With DFT (PBEsol), we obtain for Ru3Y5 [P6_3/mcm, No. 193] a shear modulus of 37 GPa and a Young's modulus of 98 GPa.